Computed values

| crystal | space group | case | functional | remark | result |
|---|---|---|---|---|---|
| H-covered (0001) surface of 4H-SiC | - | reaction Al(CH3)3(g) + H* → Al(CH3)2* + CH4(g) (exchange with a surface group; the two bonds swap partners) at a surface Si atom, slab model with a 0.98 nm² lateral cell | r2SCAN+rVV10 | - | d(Al–Si) at the TS (bond formed) 2.96 Å; d(C–H) at the TS (bond formed) 1.57 Å; TS bond length of the Al–C bond that is cleaved 2.10 Å; TS bond length of the Si–H bond that is cleaved 1.98 Å; lower bound on the magnitude of the imaginary frequency at the transition state 1234 cm^-1 |
| tetragonal (P42/nmc) ZrO2 with In on 6.25% of the cation sites and compensating vacancies on 1.56% of the O sites | - | stress-free, one quasi-random Zr30In2O63 cell | r2SCAN+rVV10 | - | average dynamical charge of In, Born (transverse) 3.64 e; average dynamical charge of Zr, Born (transverse) 5.42 e; average dynamical charge of O, Born (transverse) -2.70 e |
| diamond (C) | - | titanium at a substitutional site (Ti_{C}), defect conc. 1E20/cm³, charge 0 | PBEsol (partly with r2SCAN force constants) + T-matrix and Boltzmann transport | the same calculation in r2SCAN missed its lab check; from a small supercell, whose images affect the defect strongly | avg. phonon-defect scattering rate (ΔM only, f = 4 THz) 0.49 ns⁻¹; avg. phonon-defect scattering rate (ΔM only, f = 6 THz) 3.4 ns⁻¹; avg. phonon-defect scattering rate (ΔM only, f = 8 THz) 19 ns⁻¹; avg. phonon-defect scattering rate (ΔM only, f = 12 THz) 310 ns⁻¹; avg. phonon-defect scattering rate (ΔM only, f = 16 THz) 94 ns⁻¹; avg. phonon-defect scattering rate (ΔM only, f = 24 THz) 74 ns⁻¹ |
| a free-standing (101) film of 8 cation layers cut from polar orthorhombic (Pca21) HfO2 | - | polar axis c, at -1.5% biaxial strain, bare, faces named by its polarization as cut | r2SCAN+rVV10 | not checked against measurements; the film left that phase as it relaxed, and what it became depends on the search | excess normal force per unit width per face along the 4.94 Å cell edge (positive in tension) 0.06 N/m; surface excess stress per side of the slab, at right angles to the 4.94 Å cell axis (negative if compressive) 9.32 N/m; magnitude of the shear component of the excess stress per face along the 4.94 Å axis 0.01 N/m |
| C54 TiSi2 | Fddd, #70 | titanium-site sulfur (S_{Ti}) | RPBE | not checked against measurements | Ω_rel 9.0 Å³; dE_f/dε for biaxial strain in the (001) plane, tension positive -115 meV/%; ∂E_form/∂ε for [100] uniaxial loading with free lateral relaxation, tensile strain positive -37 meV/% |
| Pt5CdAs | P4/mmm | r2SCAN structure | r2SCAN+SOC + Boltzmann transport with a constant mean free path | the same calculation in r2SCAN missed its lab check | ordinary low-field Hall coefficient RH for B ∥ a at 295 K (negative for electrons) 7.93 ×10⁻¹⁰ m³/C; low-field ordinary Hall coeff. (295 K, B ∥ c, n-type negative) 3.72 ×10⁻¹⁰ m³/C; ordinary Hall effect (OHE) coefficient averaged over orientations at 295 K (weak field, negative for electrons) 6.53 ×10⁻¹⁰ m³/C |
| Ta(N(CH3)2)4 adsorbed on Al-terminated Al3Ta(110) | - | - | optB88-vdW//rev-vdW-DF2 | the same calculation in rev-vdW-DF2 missed its lab check | formation energy relative to Ta(s), CH4(g), NH3(g) and H2(g) 4.69 eV |
| Ni atom dissolved interstitially in amorphous SiO2 | - | charge q = +1, average of all cells | DFT-r2SCAN | a learned potential made the glass | Bader charge on the nickel (Ni) atom before migration 0.76 e; net spin moment at the initial site of the migration path 1 μB; nearest-neighbor distance of Ni in the initial state of migration 2.03 Å; distortion energy of the amorphous matrix in the initial state of migration 0.58 eV |
| bare silicon (001) surface with a 2×1 reconstruction | - | gain peak (mostly the Ge-H stretch of GeH bonded to three Si) in the infrared difference spectrum (after less before, reacting groups only, field normal to the surface, 20 cm-1 line width) of the step AsH3(g) → AsH2* + H* (at neighbouring atoms of two dimers in one row (bare Si and bare Ge)), computational cell 2.4 nm² in area | r2SCAN+rVV10 | the product may have lower forms | harm. freq. 2094 cm^-1 |
| an isolated pair of neutral Ga and Sn atoms | - | lowest electronic state found, spin-unrestricted | scalar-relativistic r2SCAN | - | Nα − Nβ at R = 1.4 Å 1; Nα − Nβ at R = 1.5 Å 1; Nα − Nβ at R = 1.6 Å 1; Nα − Nβ at R = 1.8 Å 1; Nα − Nβ at R = 2 Å 1; Nα − Nβ at R = 2.2 Å 3 |
| amorphous InGaZnO4 (cooled at 270 K/ps) | - | Zn atom (bonded to 4 O at 1.86 to 2.09 Å), defect-free, quenched sample 7 | r2SCAN with semicore states | such values missed their lab check; a learned potential made the glass | ⁶⁷Zn NMR quadrupolar coupling parameter C_Q -27.0 MHz |
| Al(CH3CH(CH2)CH3)2Cl(ads) on aluminum/rhodium-terminated RhAl(110) | - | - | rev-vdW-DF2 | this method missed its lab check; an adsorbate has partly split | adsorption energy ΔE_ads (exothermic negative) -2.11 eV; formation energy relative to Al(s), CH4(g), HCl(g) and H2(g) 1.90 eV |
| elementary step CH3CH* + * → CH2CH* + H* on Ru(0001) | - | - | r2SCAN+rVV10//rev-vdW-DF2 | not checked against measurements | reaction energy E_rxn, non-interacting separate adsorbates -0.40 eV |
| VF7²⁻ (aq) | - | pentagonal bipyramidal, S = 0 | B3LYP-D4/C-PCM with no outer waters | - | harmonic wavenumber of the highest-frequency mode 591 cm^-1 |
| cleavage of hydrogen from surface-bound CH2CHCH2, with CH2CHCH and H both staying adsorbed, on NiSi2(111) terminated by silicon | - | - | r2SCAN+rVV10//rev-vdW-DF2 | the same calculation in rev-vdW-DF2 missed its lab check | Ea from the adsorbed reactant 1.57 eV |
| single Ti atom on free-standing monolayer 1H-MoSe2 with one Se of the top layer substituted by O | - | where the adatom comes to rest after approaching the upper face | r2SCAN+rVV10 | - | q_Bader(Ti) 1.35 e; Hirshfeld spin moment of Ti 1.29 μB; net magnetic moment (spin) 2 μB; shortest titanium–oxygen distance 1.98 Å; shortest titanium–selenium distance 2.38 Å; shortest titanium–molybdenum distance 2.65 Å |
| pristine RuAl(110) | - | surface Ru atom (bonded to 6 Al and 4 Ru, and to Cl and Mo of the adsorbate; 0.1 Å above the adsorbate-free surface's top heavy atom) beside reacted MoCl5 (split into Cl4Mo (on Al and Ru) and Cl (on Al and Ru)), adsorption density 1.00 nm⁻² | RPBE ΔSCF on r2SCAN+rVV10 geometries | its lab check passed, but had no case like this; other products may be lower | ΔBE(Ru 3d5/2) vs. the substrate peak 0.10 eV |
| interstitial H atom near the interface of a GeO2 layer on Ge(001) | - | Δz = 6.3 Å into Ge from interface 1, 2 Ge bonded in the +1 state, 1 Ge in the -1 state | DFT-r2SCAN | one site in one model; its depth differs with its charge; the same calculation in HSE06 missed its lab check | energy of the +1/-1 charge transition level above the valence-band maximum of germanium 0.17 eV |
| ZB InP | - | phosphorus-site tellurium (Te_{P}), +1 charge state, 1 × 10²⁰ defects per cm³, excluding phonon scattering by free carriers | r2SCAN + T-matrix and Boltzmann transport | this method missed its lab check on dopants that give free carriers | κL (300 K, defect mass perturbation only) 32.2 W m-1 K-1 |
| corundum (Al2O3) | - | nitrogen in an interstitial position (N_{i}), charge +2, spin 1/2, about C1 symmetry, nucleus: Al with 6 O at 1.81 to 2.03 Å, 2.55 Å from the atom with the most spin | r2SCAN on HSE06 geometries | a lower, rearranged state exists; the isotropic part lacks core polarization | ²⁷Al Fermi contact coupling A_iso 29.5 MHz; axial hyperfine coupling constant b of ²⁷Al with A∥ = a + 2b 2.68 MHz |
| baddeleyite (ZrO2) | - | zirconium-site rhodium (Rh_{Zr}), total magnetic moment 2 μB for q = +1 and 1 μB for q = 0 | DFT-HSE06 | the host also self-traps holes; such energies were too low in their lab check | vertical photoluminescence energy for hole capture at charge 0 0.26 eV; vertical valence-band-to-defect transition energy, initial charge +1 1.92 eV |
| the gas-phase dissociative ionization e⁻ + MoO(NH2)2 → Mo(NH2)2⁺ + O + 2 e⁻ | - | - | PBE0-D3(BJ)//ωB97X-D3(BJ) | not checked against measurements; a ground state's spin is unsure | thermochemical reaction threshold ΔE(0 K) 13.03 eV |
| gaseous RhCl(CO)3⁺ | - | doublet, cation of: tricarbonylchlororhodium | ωB97X-D3(BJ) | - | largest C–Rh–Cl bond angle 180 degrees |
| amorphous SiO2 with 4.1 OH/nm² | - | reaction [C4H10O2Si]H* + MoO2Cl2 → [C4H10O2Si]MoO2Cl* + HCl at a full inhibitor layer of butyltrihydroxysilane (bound by Si(nBu)(OH)3 + H* → SiC4H11O2* + H2O; 2.8 per nm²), A = 1.45 nm², P = 10 Pa | transition-state theory on ωB97M-V//r2SCAN+rVV10 | not checked against measurements; one patch of a glass that a learned potential made; the slab has a lower form; with estimated vibrations | activation energy for reaction out of the adsorbed state from the Arrhenius equation at 400 °C 0.82 eV; log10 of the rate constant from the adsorbed state in s⁻¹ at 400 °C 7.1; log10 of the reverse rate constant in s⁻¹ at 400 °C 11.3; log10 of the fraction of impinging molecules that react at 400 °C -3.1 |